DFT results

DFT-r2SCAN predicts that GaNiPt2 (space group Fmmm) has a bulk modulus of 211 GPa.
DFT-r2SCAN predicts that Ca5Si4B30 (space group Pmma) has a bulk modulus of 139 GPa.